amorphous Se93Sb7 by r2SCAN with HSE06's shift → refractive index (1550 nm) 2.645
amorphous Si40Ge28Se19Te13 by r2SCAN with HSE06's shift (remark: a learned potential made the glass; this method missed its lab check) → refractive index (1550 nm) 3.555